monoclinic ordered ZrIrAl$_{1.5}$Ga$_{0.5}$ (space group Cm, no. 8) / PET-OMat-S (machine-learned potential) / V/N 17.1 Å^3/atom
monoclinic KBi$_{2}$NbSe$_{6}$ (space group C2/m, no. 12) / DFT (PBEsol) / V/N 29.1 Å^3/atom
V2PtNi3 (space group P4/mmm) / HSE06 hybrid DFT / V/N 12.1 Å^3/atom
NiGeO2 (space group P1) / DFT-LDA (remark: doubtful: it includes the strain energy of another functional's geometry) / E$_{form}$ -1.19 eV atom⁻¹
triclinic C$_{10}$H$_{6}$Cl$_{2}$N$_{2}$S$_{2}$ (space group P$\bar{1}$, no. 2), under 3 GPa pressure / PBEsol+D3(BJ) / theoretical electronic band gap 1.72 eV
monoclinic MgCd$_{3}$Zn$_{2}$Se$_{6}$ (space group Cm, no. 8), (001)-plane biaxial strain: -1.5% / HSE06 hybrid DFT / theoretical electronic band gap 1.97 eV
tetragonal Sc$_{4}$LiAg$_{3}$ (space group P4/mmm, no. 123) / PET-OMAD-S (machine-learned potential) (remark: without LO-TO splitting) / ω$_{max}$(Γ) 361 1/cm
triclinic C$_{12}$H$_{4}$F$_{4}$Cl$_{2}$O$_{2}$ (space group P$\bar{1}$, no. 2), under 1 GPa pressure / DFT-LDA / V/N 10.2 Å^3/atom
tetragonal Ta$_{4}$Pd (space group I4/m, no. 87) / MGGAC / mean density of states in a window of roughly ±0.2 eV centred on E$_{F}$ 0.813 states/eV per atom
tetragonal Sc$_{3}$Ru$_{2}$Ga (space group P4/mmm, no. 123), (001)-plane biaxial strain: -1% / HSE06 hybrid DFT / mean density of states in a window of roughly ±0.2 eV centred on E$_{F}$ 0.367 states/eV per atom / ΔE vs. the undeformed cell 2.450 meV atom⁻¹ / avg. in-plane stress (+ = tension) -2.575 GPa
MgSnBi2 (space group P4/mmm) / PET-OMat-S (machine-learned potential) / G$_{Hill}$ 9.89 GPa / Young's modulus (Voigt–Reuss–Hill average) 27.64 GPa / elastic tensor component C$_{11}$ 48.86 GPa / elastic tensor component C$_{12}$ 40.31 GPa / elastic tensor component C$_{13}$ 39.39 GPa / elastic tensor component C$_{33}$ 77.21 GPa
monoclinic V$_{10}$Ru (space group C2/m, no. 12), (001) in-plane biaxial strain of +2%, no out-of-plane cell relaxation / HSE06 hybrid DFT / mean density of states in a window of roughly ±0.4 eV centred on E$_{F}$ 0.915 states/eV per atom / ΔE vs. the undeformed cell 14.46 meV atom⁻¹ / avg. in-plane stress (+ = tension) 8.428 GPa